Calculated properties

1. tetragonal Yb2SnGe2 [P4/mbm, no. 127]: r2SCAN meta-GGA unscreened Drude plasma frequency ħω_p 2.90 eV, smallest principal Drude plasma energy ħω_p 2.50 eV, lowest plasmon excitation energy 14.13 eV, solar-weighted absorptance of an optically thick sample 42 %, light transmittance τ_v of a 10 nm layer 19 %, width of the hyperbolic frequency range 0.00 eV
2. rhombohedral Cu3Pt3Te8 [R-3m, no. 166]: r²SCAN+rVV10 unscreened Drude plasma frequency ħω_p 2.80 eV, smallest principal Drude plasma energy ħω_p 2.51 eV, lowest plasmon excitation energy 17.41 eV, solar-weighted absorptance of an optically thick sample 50 %, light transmittance τ_v of a 10 nm layer 27 %, width of the hyperbolic frequency range 0.00 eV
3. LaNi2Cu10 [Fmmm]: r2SCAN meta-GGA unscreened Drude plasma frequency ħω_p 4.00 eV, smallest principal Drude plasma energy ħω_p 3.67 eV, lowest plasmon excitation energy 8.40 eV, −Re(ε)/Im(ε) at a wavelength of 633 nm 0.42, solar-weighted absorptance of an optically thick sample 34 %, light transmittance τ_v of a 10 nm layer 25 %
4. tetragonal Mg4ZnIn3 [P4/mmm, no. 123]: r2SCAN meta-GGA unscreened Drude plasma frequency ħω_p 9.04 eV, smallest principal Drude plasma energy ħω_p 8.29 eV, lowest plasmon excitation energy 11.58 eV, −Re(ε)/Im(ε) at a wavelength of 633 nm 1.0, solar-weighted absorptance of an optically thick sample 16 %, light transmittance τ_v of a 10 nm layer 13 %
5. cubic TiCu2Au [F-43m, no. 216]: r2SCAN meta-GGA unscreened Drude plasma frequency ħω_p 4.26 eV, lowest plasmon excitation energy 5.51 eV, −Re(ε)/Im(ε) at a wavelength of 633 nm 0.11, solar-weighted absorptance of an optically thick sample 44 %, light transmittance τ_v of a 10 nm layer 31 %, mean imaginary dielectric constant ε₂ due to interband transitions at wavelengths of 800 to 2500 nm 33
6. tetragonal Ba2SrZn3 [P4/mmm, no. 123]: r2SCAN meta-GGA unscreened Drude plasma frequency ħω_p 4.49 eV, smallest principal Drude plasma energy ħω_p 4.07 eV, lowest plasmon excitation energy 8.71 eV, −Re(ε)/Im(ε) at a wavelength of 633 nm 0.50, solar-weighted absorptance of an optically thick sample 34 %, light transmittance τ_v of a 10 nm layer 37 %
7. rhombohedral Mn2Pd4GaSb [R-3m, no. 166]: r2SCAN meta-GGA unscreened Drude plasma frequency ħω_p 5.00 eV, smallest principal Drude plasma energy ħω_p 4.26 eV, lowest plasmon excitation energy 13.16 eV, −Re(ε)/Im(ε) at a wavelength of 633 nm 0.31, solar-weighted absorptance of an optically thick sample 39 %, light transmittance τ_v of a 10 nm layer 43 %
8. CaMgRh [P-62m]: r2SCAN meta-GGA unscreened Drude plasma frequency ħω_p 3.16 eV, smallest principal Drude plasma energy ħω_p 3.11 eV, lowest plasmon excitation energy 7.76 eV, −Re(ε)/Im(ε) at a wavelength of 633 nm 0.44, solar-weighted absorptance of an optically thick sample 37 %, light transmittance τ_v of a 10 nm layer 30 %
9. tetragonal Ca2Pt4InSi3 [P-4m2, no. 115]: r2SCAN meta-GGA unscreened Drude plasma frequency ħω_p 4.55 eV, smallest principal Drude plasma energy ħω_p 2.61 eV, lowest plasmon excitation energy 14.99 eV, −Re(ε)/Im(ε) at a wavelength of 633 nm 0.65, solar-weighted absorptance of an optically thick sample 35 %, light transmittance τ_v of a 10 nm layer 34 %
10. orthorhombic CuNi3O6 [Cmmm, no. 65]: r²SCAN+U unscreened Drude plasma frequency ħω_p 1.61 eV, smallest principal Drude plasma energy ħω_p 0.54 eV, lowest plasmon excitation energy 8.64 eV, solar-weighted absorptance of an optically thick sample 58 %, light transmittance τ_v of a 10 nm layer 39 %, width of the hyperbolic frequency range 0.00 eV
11. tetragonal Pd12Cu3Ga [P4/mmm, no. 123]: r2SCAN meta-GGA unscreened Drude plasma frequency ħω_p 5.29 eV, smallest principal Drude plasma energy ħω_p 5.18 eV, −Re(ε)/Im(ε) at a wavelength of 633 nm 0.72, solar-weighted absorptance of an optically thick sample 28 %, light transmittance τ_v of a 10 nm layer 25 %, width of the hyperbolic frequency range 0.00 eV
12. orthorhombic LaPd10Cu2 [Fmmm, no. 69]: r2SCAN meta-GGA unscreened Drude plasma frequency ħω_p 3.27 eV, smallest principal Drude plasma energy ħω_p 2.85 eV, lowest plasmon excitation energy 8.23 eV, −Re(ε)/Im(ε) at a wavelength of 633 nm 0.15, solar-weighted absorptance of an optically thick sample 39 %, light transmittance τ_v of a 10 nm layer 24 %
13. Cs2AlU3O12 [R-3m]: r2SCAN meta-GGA unscreened Drude plasma frequency ħω_p 1.23 eV, smallest principal Drude plasma energy ħω_p 0.95 eV, lowest plasmon excitation energy 0.96 eV, width of the transparency window above the plasmon 2.19 eV, solar-weighted absorptance of an optically thick sample 86 %, light transmittance τ_v of a 10 nm layer 93 %
14. Y2TiRh4Ge3 [P-4m2]: r2SCAN meta-GGA unscreened Drude plasma frequency ħω_p 2.92 eV, smallest principal Drude plasma energy ħω_p 2.05 eV, lowest plasmon excitation energy 15.28 eV, solar-weighted absorptance of an optically thick sample 47 %, light transmittance τ_v of a 10 nm layer 25 %, width of the hyperbolic frequency range 0.00 eV
15. Hf3Al3C [Fd-3m]: r2SCAN meta-GGA unscreened Drude plasma frequency ħω_p 2.38 eV, lowest plasmon excitation energy 16.71 eV, solar-weighted absorptance of an optically thick sample 45 %, light transmittance τ_v of a 10 nm layer 26 %, mean imaginary dielectric constant ε₂ due to interband transitions at wavelengths of 800 to 2500 nm 39
16. orthorhombic AgAu2Zn3 [Cmmm, no. 65]: r2SCAN meta-GGA unscreened Drude plasma frequency ħω_p 8.43 eV, smallest principal Drude plasma energy ħω_p 7.94 eV, −Re(ε)/Im(ε) at a wavelength of 633 nm 1.5, solar-weighted absorptance of an optically thick sample 18 %, light transmittance τ_v of a 10 nm layer 33 %, width of the hyperbolic frequency range 0.00 eV
17. cubic KNpS3 [Pm-3m, no. 221]: r²SCAN+rVV10 unscreened Drude plasma frequency ħω_p 2.01 eV, lowest plasmon excitation energy 12.12 eV, solar-weighted absorptance of an optically thick sample 71 %, light transmittance τ_v of a 10 nm layer 61 %, mean imaginary dielectric constant ε₂ due to interband transitions at wavelengths of 800 to 2500 nm 6.5
18. tetragonal LaIrSbO [P4/nmm, no. 129]: r2SCAN meta-GGA unscreened Drude plasma frequency ħω_p 3.09 eV, smallest principal Drude plasma energy ħω_p 0.80 eV, lowest plasmon excitation energy 13.69 eV, interband absorption onset energy 0.56 eV, solar-weighted absorptance of an optically thick sample 62 %, light transmittance τ_v of a 10 nm layer 33 %
19. orthorhombic Hf2ZrNiIr2Al3 [Amm2, no. 38]: r2SCAN meta-GGA unscreened Drude plasma frequency ħω_p 3.70 eV, smallest principal Drude plasma energy ħω_p 1.82 eV, lowest plasmon excitation energy 17.35 eV, solar-weighted absorptance of an optically thick sample 43 %, light transmittance τ_v of a 10 nm layer 19 %, width of the hyperbolic frequency range 0.00 eV
20. hexagonal YPd2Pt3 [P6/mmm, no. 191]: r2SCAN meta-GGA unscreened Drude plasma frequency ħω_p 5.08 eV, smallest principal Drude plasma energy ħω_p 4.74 eV, lowest plasmon excitation energy 8.46 eV, −Re(ε)/Im(ε) at a wavelength of 633 nm 0.47, solar-weighted absorptance of an optically thick sample 33 %, light transmittance τ_v of a 10 nm layer 22 %
21. tetragonal La5P4O [I4, no. 79]: r²SCAN+rVV10 unscreened Drude plasma frequency ħω_p 2.66 eV, smallest principal Drude plasma energy ħω_p 2.45 eV, lowest plasmon excitation energy 0.97 eV, width of the transparency window above the plasmon 0.36 eV, solar-weighted absorptance of an optically thick sample 68 %, light transmittance τ_v of a 10 nm layer 51 %
22. tetragonal Ca2YPt4Ga3 [P-4m2, no. 115]: r2SCAN meta-GGA unscreened Drude plasma frequency ħω_p 3.25 eV, smallest principal Drude plasma energy ħω_p 2.95 eV, lowest plasmon excitation energy 12.95 eV, −Re(ε)/Im(ε) at a wavelength of 633 nm 0.48, solar-weighted absorptance of an optically thick sample 41 %, light transmittance τ_v of a 10 nm layer 38 %
23. monoclinic Pt8AuB5 [C2/m, no. 12]: r2SCAN meta-GGA unscreened Drude plasma frequency ħω_p 3.97 eV, smallest principal Drude plasma energy ħω_p 3.84 eV, lowest plasmon excitation energy 19.78 eV, solar-weighted absorptance of an optically thick sample 44 %, light transmittance τ_v of a 10 nm layer 24 %, width of the hyperbolic frequency range 0.00 eV
24. trigonal Ba2Ni3 [P-3m1, no. 164]: r²SCAN+rVV10 unscreened Drude plasma frequency ħω_p 2.75 eV, smallest principal Drude plasma energy ħω_p 2.02 eV, lowest plasmon excitation energy 6.57 eV, solar-weighted absorptance of an optically thick sample 46 %, light transmittance τ_v of a 10 nm layer 38 %, width of the hyperbolic frequency range 0.00 eV